Simulation summary

Calculations on gaseous Ta(NMe2) (name: (dimethylamido)tantalum) with binary-encounter-Bethe (BEB) theory on G0W0 levels//ωB97X-D3(BJ) (remark: not checked against measurements) yield a maximum total electron ionization cross section σ_max of 16.4 Å² and an electron energy at the ionization cross section maximum of 60 eV.
Calculations on solid Fe(C14H16) (C14H16 has SMILES CC(CCc1ccc[cH-]1)c1ccc[cH-]1) (molecular crystal, SG P21/c, 4 f.u./primitive cell) with PBE0-D4//rev-vdW-DF2 (remark: the same calculation in rev-vdW-DF2 missed its lab check on differences between like compounds) yield a vibrationless sublimation energy Δ_subE at 0 K of 89.0 kJ mol⁻¹, a subl. enthalpy (298 K) of 83.3 kJ mol⁻¹ and a D4 dispersion contribution to the static sublimation energy of 94.1 kJ mol⁻¹.
Calculations on tungsten at the indium position next to zinc on the gallium site (W_In–Zn_Ga) in InGaZnO4 (space group #10) (Ga and Zn ordered in rows, charge +1, spin 1/2, on the In site with 6 O at a mean 2.19 Å, about C1 symmetry, nucleus: Zn with 5 O at 1.96 to 2.25 Å, part of the defect, 3.68 Å from the atom with the most spin) with HSE06 hybrid DFT yield a zinc-67 nuclear quadrupole coupling constant (NQCC) of 20.0 MHz, an EFG asymmetry parameter η of 0.13 and a spin density integrated over the atom's Voronoi cell of 0.000 electrons.
With LAK on r2SCAN geometries, we obtain for a Zn atom (bonded to 5 O at 1.93 to 2.41 Å) in amorphous multicomponent oxide with In, Ga and Zn cations in a mole ratio of 1:3:6 (quenched structure 6, no defects) (remark: such values missed their lab check; a learned potential made the glass) a ⁶⁷Zn C_Q of 18.5 MHz.
Calculations on zb-ZnO:In with In on 12.5% of cation sites and compensating cation vacancies on 6.25% (zero stress, one Zn39In6O48 special quasirandom structure (SQS)) with HSE06 on r2SCAN+rVV10 geometries (remark: this method missed its lab check) yield a calculated band gap (counting any defect levels) of 1.96 eV.
With rev-vdW-DF2, we obtain for CH3OH* → CH3O* + H* on Mo(110) already carrying 6.2 × 10¹⁴ I adatoms/cm² (1.12 nm² surface supercell) (remark: this method missed its lab check on clean surfaces' barriers) a forward activation barrier from the adsorbed reactant of 0.37 eV, a transition-state energy relative to the separately adsorbed products of 1.75 eV and a ΔETS relative to the clean surface (gas-phase reference for both) of 0.45 eV.
Calculations on bond scission in adsorbed SiH3F yielding SiH3* + F* on the Ni/Si termination of NiSi(010) (Miller indices for b < a < c) with harmonic transition-state theory on RPBE//rev-vdW-DF2 yield a log₁₀ of the forward rate constant kf (s⁻¹) at 200 °C of 5.1, a log₁₀ of the forward rate constant kf (s⁻¹) at 300 °C of 6.4, a log₁₀ of the forward rate constant kf (s⁻¹) at 400 °C of 7.4 and a log10 of the reactive sticking probability at 300 °C of -7.7.
Calculations on Mo(NH3)I2* → Mo(NH2)I2* + H* on the Mo/N-terminated β-Mo2N(001) surface with r2SCAN+rVV10//rev-vdW-DF2 (remark: the same calculation in rev-vdW-DF2 missed its lab check; the barrier may be too low, as DFT didn't follow the whole path) yield a forward activation barrier from the adsorbed reactant of 1.13 eV.
Calculations on V_Si near the interface of SiO2 on strain-relaxed Si0.75Ge0.25(001) (at a depth of 3.8 Å in the Si0.75Ge0.25 from interface 1, with 1 Ge + 3 Si as nearest neighbors) with r2SCAN meta-GGA (remark: one site in one model; one charge is only metastable; includes a wider rearrangement of the stack; the carrier is trapped on other atoms nearby; its rebonding leaves an atom further out short of a bond; the defect moves or rebonds away from this site; the same calculation in HSE06 missed its lab check) yield a (0/-2) charge transition level above the VBM of Si0.75Ge0.25 of 0.86 eV.
With HISS, we obtain for C on Si's site in beta-Si3N4 (space group P63/m) (net spin 0 μB at charge 0 and 1 μB at charge -1) (remark: one charge is never the lowest (negative U)) a mass-weighted structural difference ΔQ = (Σ mi ΔR_i²)^½ between charge states 0 and -1 of 3.36 amu^½ Å and a ΔR_max between charge states 0 and -1 of 0.49 angstrom.
Calculations on a Ga atom (bonded to 4 O; 3.61 Å from the defect) at interstitial H (charge -1; as H on metal; nearest metals Zn at 1.7 Å, Zn at 1.8 Å, Zn at 1.9 Å, Zn at 2.6 Å and Zn at 3.3 Å) in a-GaZnO (Ga:Zn = 1:2) with LAK on r2SCAN geometries (remark: such values missed their lab check; a learned potential made the glass; usually not the lowest form at this charge) yield a ⁷¹Ga C_Q of -3.9 MHz.
With RPBE//rev-vdW-DF2, we obtain for the decomposition of adsorbed MoO2Br2 to adsorbed MoOBr2 and adsorbed O on silicon-terminated tetragonal MoSi2(112) with 16.9 extra silicon atoms preadsorbed per square nanometer (1.24 nm² surface supercell) (remark: the layer has a lower arrangement that the search missed; the barrier may be too high, as the path starts above the reactants' lowest state; the surface itself rearranges; counts from the reactant's rearranged layer; the top may be too high, as its layer is in a higher form than the reactant's) an energy of the activated complex relative to the reactant in the gas phase of -0.41 eV and a ΔETS relative to the clean surface (gas-phase reference for both) of 0.62 eV.